When orthorhombic ZnGeSbP (I2_12_12_1) is calculated with HSE06 hybrid DFT, the ΔEf is -0.10 eV atom⁻¹. We ran HSE06 hybrid DFT on a two-dimensional structure of monoclinic calcium thallium iodide (CaTlI3) (P2_1/m) (thickness of 2 layers) and found that its valence band maximum below the vacuum level is 6.39 eV.